{"formula": "Sc_Hf near the a-HfO2/a-InGaZn4O7 interface", "case": "0.7 Å into the amorphous HfO2 from interface 1, at a site bonded to 5 O", "xc": "r2SCAN", "remark": "one site in one model; a metastable level in HSE06; involves a charge at which the stack's own anions bond to each other; the same calculation in HSE06 missed its lab check", "(+1/0) charge transition level above the VBM of amorphous InGaZn4O7 [eV]": 0.49}
{"formula": "near-interfacial F_i defect in an a-Al2O3/a-InGaZn4O7 stack", "case": "7.0 Å into the amorphous InGaZn4O7 from interface 1, bonded to 1 In + 1 Zn at charge +1, bonded to 1 In + 1 Zn at charge -1", "xc": "TASK", "remark": "one site in one model; the glass itself may hold the carrier; involves a charge at which the stack's own anions bond to each other; the same calculation in HSE06 missed its lab check", "(+1/-1) charge transition level above the VBM of amorphous InGaZn4O7 [eV]": 0.11}